cubic lanthana (Ia-3, no. 206), Ag at an interstitial site (Ag_{i}) / DD-RSH-CAM (remark: a lower state may be missing; the carriers may be the host's own; less sure for a partly filled d or f shell; r2SCAN misplaces the host's 4f levels; a charge may not be stable; the host's gap may be too wide; this method missed its lab check) / ε(3+/2+) − Ev: 1.34 eV / Ec − ε(3+/2+): 4.87 eV / ε(2+/+) − Ev: 1.50 eV / Ec − ε(2+/+): 4.71 eV
thermal ALD cycle HfF4 → purge → (CH3)2NNH2 → purge for HfN on the Hf/N-terminated (100) surface of HfN, doses: 10 Pa for 2 s then 100 Pa for 10 s, with 5 s purges / a mean-field microkinetic model on r²SCAN+rVV10//rev-vdW-DF2 (worse than guessing on published processes) (remark: this model missed its lab check; the model lacks some of a nitride's states, so a lack of growth may be false; no growth of HfN; that may be false, as this functional puts deposition too far uphill) / net Hf loading per cycle at T = 400 °C: 0.00 atoms/nm² / net N loading per cycle at T = 400 °C: 0.00 atoms/nm²
interstitial H near the pseudomorphic In0.5Ga0.5As/InP(001) interface, d = 3.1 Å from interface 1 into In0.5Ga0.5As, 1 As bond(s) for q = +1, 1 Ga bond(s) for q = -1 / HSE06 (remark: one site in one model; one charge is only metastable; this method missed its lab check; includes rebonding) / ΔQ = (Σ mi ΔR_i²)^½ between charge states +1 and -1: 12.2 amu^½ Å
amorphous 4:1:1 indium-gallium-zinc oxide, O atom (bonded to 1 In and 2 Ga; 3.21 Å from the defect) at an O vacancy (charge 0; the missing O was bonded to 2 In and 1 Ga; nearest metals In at 1.3 Å, In at 1.9 Å, Ga at 2.6 Å, Zn at 3.1 Å and In at 3.9 Å) / r2SCAN (remark: not checked against measurements; a learned potential made the glass; with the core hole its sign may differ) / O 1s BE shift (initial state only) vs. mean O BE of the defect-free film: 0.06 eV / O 1s binding energy shift in the initial-state approximation, relative to the same atom without the defect: 0.00 eV
(-111) surface of monoclinic HfO2, hydroxylated with 2.3 terminal and 2.3 bridging OH per nm², reaction O-H* + O-SiH(NMe2)2* → (O)2SiH(NMe2)* + HNMe2 (later ligand exchange; following O-H* + SiH(NMe2)3 → O-SiH(NMe2)2* + HNMe2; the grafted Si is bonded to one O of the surface), slab area 1.31 nm² per cell / r²SCAN+rVV10 (remark: other bonds change too) / transition-state shift in the cell's outward dipole with respect to the surface before the reaction step: 0.09 e Å / vacuum-referenced highest occupied level of the reacted slab once any volatile product has desorbed: -6.42 eV / vacuum-aligned lowest empty level of the slab after reaction and purge of any gaseous product: -1.64 eV / change in outward dipole moment per cell from the pre-reaction to the post-reaction surface (any gaseous product removed): -0.02 e Å
surface reaction SiH2Cl2* → SiHCl2* + H* on the (110) face of CsCl-type RuSi with mixed Ru–Si termination and 16.5 preadsorbed Ru per nm², cell cross-section 0.97 nm^2 / rev-vdW-DF2 (remark: this method missed its lab check on clean surfaces' barriers; the surface itself rearranges; the program warned about an electronic state; no saddle was found on the path; further bonds break past the saddle) / E_max of the proposed path vs. gas-phase reactant: -0.66 eV
zinc-blende SiGe (F-43m, no. 216), F-B pair (F_{i}–B_{Si}), an ordered alloy, charge -1, spin 1/2, about C3v symmetry, nucleus: Si with 4 Ge at 2.40 to 2.41 Å, 3.83 Å from the atom with the most spin, mean of 3 alike / DD-PBE0 on HSE06 geometries (remark: this charge is never the stable one; probably depends on the cell's size; rough, as it's sensitive to the k-mesh; the isotropic part lacks core polarization) / Fermi-contact hyperfine coupling a for silicon-29: -9.50 MHz / anisotropic HF interaction constant b for ²⁹Si (defined by A∥ = a + 2b): 0.13 MHz
tetragonal (P42/nmc) Hf0.5Zr0.5O2 with Al on 12.5% of the cation sites and compensating vacancies on 3.12% of the O sites, clamped to the polar phase's (111) plane at -2% biaxial strain, in its own lowest orientation, one quasi-random Hf14Zr14Al4O62 cell / r²SCAN+rVV10 (remark: this method missed its lab check; the monoclinic phase is strongly distorted; the tetragonal cell is distorted, and is tetragonal only on average) / relative phase energy with the monoclinic film taken as zero: -48.5 meV per formula unit